Q: What does r2SCAN+rVV10 give for the P4/nmm BaHfN2(001)/C2/m Ga2O3(100) interface?
A: The work of separation is 0.944 J/m², the shortest distance across is 2.02 Å and the interface dipole is -2.72 eV.

Task: estimate the r2SCAN+rVV10 result for C2/m Ni3Sn4(001) on I-4 Cu2ZnGeTe4(001).
Answer: shortest distance across 2.29 Å and interface dipole -0.801 eV

Task: estimate the r2SCAN+rVV10 with HSE06 band edges result for a film of Fm-3m TiN(100) on Fm-3m NaF(100) (remark: this method failed a lab check: a barrier's change between two metals on one substrate).
Answer: electron barrier 2.19 eV and hole barrier 6.64 eV

Task: estimate the r2SCAN+rVV10 result for Fm-3m Cu(110) on R-3m KHoS2(10-14), fit 2 (remark: this method failed a lab check: work of separation).
Answer: work of separation 1.05 J/m²

Task: estimate the r2SCAN+rVV10 with HSE06 band edges result for the P-1 HfZrO4(110) [baddeleyite (110)]/P2/c LuTaO4(010) interface.
Answer: valence offset (film less substrate) 1.20 eV and conduction offset (film less substrate) 0.865 eV

Task: estimate the r2SCAN+rVV10 result for the I4/mmm TiAl3(101)/P42/mnm ZnSb2O6(100) interface.
Answer: shortest distance across 1.75 Å and interface dipole -1.50 eV

Q: What does r2SCAN+rVV10 give for the Fd-3m Lu2Ti2O7(100)/Fm-3m SnTe(100) interface?
A: The work of separation is 0.713 J/m², the shortest distance across is 2.07 Å and the interface dipole is 0.896 eV.

Task: estimate the r2SCAN+rVV10 with HSE06 band edges result for the P41212 TeO2(100)/I4/mmm BaO2(110) interface.
Answer: valence offset (film less substrate) -1.17 eV and conduction offset (film less substrate) -0.903 eV

Q: What does r2SCAN+rVV10 with HSE06 band edges give for Pnma Sn2S3(101) on P21/m HfSe3(001)?
A: The valence offset (film less substrate) is 0.412 eV and the conduction offset (film less substrate) is 0.809 eV.

Q: What does r2SCAN+rVV10 with HSE06 band edges give for the Pm-3m K3AuO(110)/Imma MgB7(011) interface?
A: The valence offset (film less substrate) is -0.271 eV and the conduction offset (film less substrate) is -1.02 eV.

Q: What does r²SCAN give for tetragonal CuBiOTe in P4/nmm, #129?
A: The density is 8.84 g/cm³, the energy above competing phases is 24 meV/atom and the cohesive energy is 3.42 eV/atom.

Q: What does r2SCAN+rVV10 with HSE06 band edges give for the R-3m NaHoS2(10-14)/Fm-3m NaCl(100) interface (remark: 4f levels left out)?
A: The valence offset (film less substrate) is 2.57 eV and the conduction offset (film less substrate) is -1.01 eV.

Task: estimate the r2SCAN+rVV10 result for Cmcm TiSi2(010) on P-3m1 BaMg2Bi2(0001).
Answer: shortest distance across 2.70 Å and interface dipole 0.616 eV

Task: estimate the r2SCAN+rVV10 with HSE06 band edges result for the I41/amd YVO4(110)/I4/mcm BaTe2(101) interface.
Answer: valence offset (film less substrate) -3.47 eV and conduction offset (film less substrate) -0.0986 eV

Task: estimate the r2SCAN+rVV10 result for Fm-3m Ag(110) on P2/c MgWO4(110), fit 3.
Answer: shortest distance across 2.39 Å and interface dipole -0.892 eV

Q: What does r2SCAN+rVV10 give for In2AlN3 in Cmc21?
A: The hole mass in the heaviest direction is 2.32 mₑ, the holes' distance to the next band at their edge is 0.01 eV, the holes' least distance to the next band, among the states near their edge is 0.00 eV and the distance from the holes' edge to the other spin's is 0.00 eV.

Q: What does r2SCAN+rVV10 with HSE06 band edges give for the P63/mmc AgAlO2(11-20)/P63mc AlN(10-10) interface?
A: The valence offset (film less substrate) is 0.124 eV and the conduction offset (film less substrate) is -2.64 eV.

Task: estimate the an optimally tuned hybrid (PBE-based) result for trigonal Hg3SiS2F6 in P-3m1, #164.
Answer: tuned share of exact exchange at short range 28.0 % and spread of the Wannier function that it's tuned on 2.24 Å²

Task: estimate the r2SCAN+rVV10 result for the Fd-3m Ge(100)/P-62m SrP(10-10) interface.
Answer: work of separation 1.65 J/m², shortest distance across 2.36 Å and interface dipole 1.90 eV

Q: What does r2SCAN+rVV10 with HSE06 band edges give for the Cmc21 Mg2PN3(100)/I-42d CuGaTe2(110) interface?
A: The valence offset (film less substrate) is -0.383 eV and the conduction offset (film less substrate) is 3.57 eV.

Q: What does r2SCAN+rVV10 give for the Fm-3m VN(100)/F-43m ScPtSb(100) interface?
A: The shortest distance across is 2.05 Å and the interface dipole is -0.406 eV.

Task: estimate the r2SCAN+rVV10 result for Fm-3m MgO(100) on P-3m1 BaMg2P2(10-11).
Answer: work of separation 0.510 J/m², shortest distance across 2.09 Å and interface dipole -0.132 eV

Q: What does r2SCAN+rVV10 with HSE06 band edges give for Fm-3m RaF2(111) on F-43m GaAs(111)A, fit 2?
A: The valence offset (film less substrate) is -4.61 eV and the conduction offset (film less substrate) is 1.89 eV.

Q: What does r2SCAN+rVV10 with HSE06 band edges give for a film of Fm-3m NdS(100) on I4/mmm Sr2TiO4(001), coincidence cell 2 (remark: this method failed a lab check: a barrier's change between two metals on one substrate; 4f levels left out)?
A: The electron barrier is 0.0908 eV and the hole barrier is 3.44 eV.

Task: estimate the r2SCAN+rVV10 with HSE06 band edges result for the Cc Ga2Se3(010)/Fd-3m Si(111) interface, coincidence cell 4.
Answer: valence offset (film less substrate) -0.301 eV and conduction offset (film less substrate) 0.639 eV

Task: estimate the r2SCAN+rVV10 with HSE06 band edges result for the Pmc21 ScAlN2(010) [wurtzite (10-10)]/Fm-3m CaO(100) interface.
Answer: valence offset (film less substrate) 1.44 eV and conduction offset (film less substrate) 0.343 eV

Task: estimate the r²SCAN result for Zr3Cu deposited on a-SiO2 (remark: a learned potential made the glass).
Answer: effective work function 3.52 eV, work function of the parted electrode 3.48 eV and unrelaxed work of separation 2.06 J/m²

Task: estimate the r2SCAN+rVV10 with HSE06 band edges result for a film of Im-3m Cs(110) on I4/mmm Bi2O2Te(103) (remark: this method failed a lab check: a barrier's change between two metals on one substrate).
Answer: hole barrier 0.903 eV

Task: estimate the HSE06 with r2SCAN's spin-orbit shift result for 1L-PtS2/1L-PtTeS.
Answer: calculated lower sheet's gap 1.23 eV and calculated upper sheet's gap 2.62 eV

Task: estimate the r2SCAN+rVV10 result for Pm-3m TmIn3(111) on R-3m PtCoO2(01-12).
Answer: work of separation 2.29 J/m², shortest distance across 2.17 Å and contact potential -0.856 eV

Task: estimate the r2SCAN+rVV10 result for the Fm-3m Au(110)/I-42d CuAlTe2(110) interface.
Answer: shortest distance across 2.58 Å and interface dipole 0.193 eV

Q: What does r2SCAN+rVV10 give for I4/mmm K2MgH4(001) on F-43m InP(100), fit 2?
A: The shortest distance across is 1.43 Å and the interface dipole is -4.43 eV.